First-principles data

With r²SCAN, we obtain for SrMnInP (strontium manganese indium phosphide) in P4/nmm, No. 129 a density of states within about 0.2 eV of the Fermi level of 0.555 states/eV per atom, a spin polarisation near the Fermi level of -27.63 % and a largest spin moment on one atom of 3.988 μB.